Task: estimate the HSE06 result for CuAuZnGeTe4 [I-4].
Answer: formation energy per atom -0.25 eV per atom